{"compound": "m-HfO2 (-111) slab in vacuum (P21/c, 5 cation layers)", "system": "without adsorbed species", "method": "r2SCAN+rVV10", "remark": "this method missed its lab check", "interlayer relaxation between cation layers 1 and 2 relative to the bulk (numbered from the surface, averaged over both faces) [%]": 0.5, "interlayer relaxation between cation layers 2 and 3 relative to the bulk (numbered from the surface, averaged over both faces) [%]": 0.2}
{"compound": "m-Hf0.5Zr0.5O2 (011) slab in vacuum (P21/c, 5 cation layers)", "system": "Hf and Zr ordered on alternating planes, unpassivated", "method": "r2SCAN+rVV10", "remark": "this method missed its lab check", "deviation of the cation interplanar spacing d_1,2 from its bulk value (planes indexed from the higher-vacuum-level surface) [%]": -4.3, "deviation of the cation interplanar spacing d_2,3 from its bulk value (planes indexed from the higher-vacuum-level surface) [%]": -0.6, "deviation of the cation interplanar spacing d_3,4 from its bulk value (planes indexed from the higher-vacuum-level surface) [%]": 5.2, "deviation of the cation interplanar spacing d_4,5 from its bulk value (planes indexed from the higher-vacuum-level surface) [%]": -16.2}
{"compound": "free-standing (001) slab of polar orthorhombic (Pca21) ZrO2 with 2 cation layers", "system": "c is the polar axis, F⁻ adsorption on the positive side and F-for-O substitution on the negative side, each at 1 per 27 Å², sides assigned from the as-cleaved polarization", "method": "r2SCAN+rVV10", "remark": "not checked against measurements; the film left that phase as it relaxed, and what it became depends on the search", "relative change in interlayer spacing from the bulk value for cation layers 1 and 2 (layer 1 at the positive face of the polarisation) [%]": -10.6}